crystal, symmetry, system, theory, remark, result
Nb3Ir, Pm-3n, "Lu substituting for Nb, 1 in 24", TM, -, DOS within ~0.4 eV of E_F 0.717 states/eV per atom
(001)-oriented Cl₄Gd₂S surface, C2/c, 6.8 Å slab, r2SCAN, -, E_vac − E_CBM 3.20 eV
(112̄0)-oriented As₂Mg₂Y surface, P3̄m1, 10.7 Å slab, optB88-vdW, doubtful: it includes the strain energy of another functional's geometry, surface energy γ 0.86 J m⁻²
AuCa₃Cu₃Sc, I4/mmm, -, SevenNet-0 (machine-learned potential), -, modulus of rigidity (Hill average) 19.48 GPa; polycrystalline Young's modulus (Hill) 51.99 GPa; highest Gamma-point phonon wavenumber of the calculated cell 197.2 1/cm; Ca₃ScAu₄–Ca₃ScCu₄ mixing energy (P4/mmm endmembers as reference) 10.67 meV/atom; Poisson's ratio (Hill) 0.335; isotropic aggregate V_P 3.829 km/s
Bi₂Cl₂MgMnS₄, C2/m, "V_Cl⁰ defect, 30 atoms per supercell", r²SCAN+rVV10, not the ground state, net magnetic moment of the simulation cell (spin only) 14.08 μB; maximum local spin moment 4.425 μB
(100)-oriented AlGeSc surface, P4/nmm, 11.6 Å slab, HISS, -, theoretical bandgap energy 0.00 eV
ordered In₀.₇₅Ga₀.₂₅P₀.₂₅As₀.₇₅, P1, "V_As⁰ defect (next to 4 In), 32 atoms per supercell", LDA, -, theoretical maximum gap around the Fermi energy 0.409 eV; theoretical occupied-unoccupied gap 0.000 eV
Au₂BaGeTe₄, I222, -, HSE06, -, theoretical bandgap energy 0.59 eV
(010)-oriented Pd₅Zn₆ surface, C2/m, 12.8 Å slab, r²SCAN+D3(BJ), -, surface energy γ 1.57 J m⁻²
AuTi₂, I4/mmm, -, r²SCAN+SOC, -, DOS within ~0.4 eV of E_F 0.696 states/eV per atom
In5Al3Sb8, Cm, "neutral In vacancy (site 1 of 5), 48-atom cell", PBEsol, -, average nearest-neighbor outward relaxation at the defect site -0.503 Å; largest atomic shift in the host crystal 0.571 Å
Y4Ga3Al, Pmm2, "neutral Y-on-Ga antisite (site 3 of 3), 32-atom cell", r2SCAN, -, DOS within ~0.4 eV of E_F 0.754 states/eV per atom
Sn2S3, P21/m, -, HSE06, -, theoretical minimum direct energy gap 1.207 eV
Al₂Hf₆Ru, P6̄2m, -, HSEsol, -, DOS within ~0.4 eV of E_F 0.720 states/eV per atom
inverse Heusler Mn2CoGe, F-43m, "Pb substituting for Co, 1 in 8", PBEsol+DMFT, -, long-time d-shell moment in the paramagnet (maximum over sites) 2.919 μB; max. d-shell μ_inst 3.208 μB
AgMn₂Se₄Sn, I4̄2m, -, PBEsol, -, DOS within ~0.4 eV of E_F 0.333 states/eV per atom; maximum local spin moment 3.890 μB